First-principles data

According to PBEsol on HSE06 geometries, a substitutional oxygen impurity at the arsenic site paired with a vacant gallium site (OAs–VGa) in As1 Ga1 (charge 0, spin 1, about Cs symmetry, nucleus: As with 4 Ga at 2.45 to 2.49 Å, 6.77 Å from the atom with the most spin, mean of 2 alike) (remark: the isotropic part lacks core polarization; in a test radical the isotropic part was over 25% off the all-electron value) has an isotropic part of the ⁷⁵As hyperfine interaction of 9.07 MHz and an axial component T of the As-75 hyperfine tensor (A∥ = a_iso + 2T) of 3.59 MHz.
At the r2SCAN on HSE06 geometries level, As on Si's site next to C on Si's site in alpha-quartz SiO2 (P3221) (charge 0, spin 1/2, about C1 symmetry, nucleus: As with 4 O at 1.73 to 1.90 Å, part of the defect and with the most spin) (remark: this charge is never the stable one; the isotropic part lacks core polarization; in a test radical the isotropic part was over 25% off the all-electron value) shows an isotropic part of the ⁷⁵As hyperfine interaction of 3712 MHz and an axial component T of the As-75 hyperfine tensor (A∥ = a_iso + 2T) of 81.1 MHz.